{"compound": "Zr2Fe", "space_group": "I4/mcm", "system": "(101) surface, 8.3 Å film", "method": "DFT-r2SCAN", "mean NN distance [angstrom]": 2.527, "film thickness (nucleus to nucleus) [angstrom]": 6.870, "minimum atomic pair distance r_min [angstrom]": 2.472}
{"compound": "triclinic H5As3O10", "space_group": "P-1, #2", "system": "ultrathin sheet, 1-layer-thick film", "method": "r2SCAN+D4", "computed band gap [eV]": 4.0}
{"compound": "rhombohedral VTaC2", "space_group": "R-3m, #166", "method": "AM05", "density of states N(E) averaged over approximately EF ± 0.4 eV [states/eV per atom]": 0.406}
{"compound": "tetragonal CoAgAl2", "space_group": "P4/mmm, #123", "system": "V_{Co}[0] center, 32-atom supercell, referenced to the pure elements", "method": "DFT-PBEsol", "defect formation energy [eV]": 1.0}
{"compound": "tetragonal ordered SrTe0.5Se0.5", "space_group": "P4/mmm, #123", "method": "PET-OMAD-S (machine-learned potential)", "compression modulus [GPa]": 36}
{"compound": "rhombohedral ordered Cd0.2Zn0.8S0.8Se0.2", "space_group": "R3m, #160", "method": "Stillinger-Weber (force field)", "softest optical mode frequency at q = 0 (negative if unstable) [cm^-1]": 49.28}
{"compound": "orthorhombic WP", "system": "(100) face, film thickness 11.5 Å", "method": "DFT-PBE", "E_vac − EF [eV]": 4.9}
{"compound": "ZnO", "system": "(11-20) face, film thickness 4.9 Å", "method": "DFT (LDA)", "computed band gap [eV]": 1.6, "measured": "bulk ZnO (P63mc): band gap = 3.2 eV (300 K)"}
{"compound": "CoNi2Al3", "space_group": "P4/mmm", "system": "(110) surface, 6.0 Å film", "method": "DFT-PBEsol", "surface energy per unit area [J/m²]": 2.0}
{"compound": "monoclinic Ge2Si7C3", "space_group": "Cm, #8", "system": "In_{Ge} center (4-fold site), on 1 of 6 sublattice sites", "method": "DFT (LDA)", "remark": "doubtful: it includes the strain energy of another functional's geometry", "substitutional energy [eV]": 1.1}
{"compound": "monoclinic ordered Al0.4In0.4Ga0.2P", "space_group": "Pm, #6", "method": "r2SCAN+D3(BJ)-ATM", "remark": "doubtful: it includes the strain energy of another functional's geometry", "E_f [eV/atom]": -0.5}
{"compound": "anti-CdCl2-type Cs2O", "space_group": "R-3m, #166", "system": "(11-20) face, film thickness 14.4 Å", "method": "HSE06@PBE", "computed band gap [eV]": 2.1, "measured": "Cs2O (R-3m): band gap = 2.0 eV (n-type)"}
{"compound": "orthorhombic ordered Hf1.5Zr0.5CN", "space_group": "Pmm2, #25", "system": "V_{Hf}[0] center (site 3 of 3), cell size N_atoms = 32", "method": "r2SCAN+rVV10", "density of states N(E) averaged over approximately EF ± 0.4 eV [states/eV per atom]": 0.147}
{"compound": "ilmenite-type MgGeO3", "space_group": "R-3, #148", "system": "Zn_{Mg} center, on 1 of 8 sublattice sites", "method": "WC", "remark": "doubtful: it includes the strain energy of another functional's geometry", "substitutional energy [eV]": 2.7}
{"compound": "monoclinic TaNbO5", "space_group": "P2_1/m, #11", "system": "(010) face, film thickness 5.7 Å", "method": "DFT-PBEsol", "surface energy per unit area [J/m²]": 0.7}
{"compound": "rhombohedral MnBi2Te4", "space_group": "R-3m, #166", "system": "ultrathin sheet, 1-layer-thick film", "method": "PBE+U", "maximum local spin moment [Bohr magnetons]": 4.494}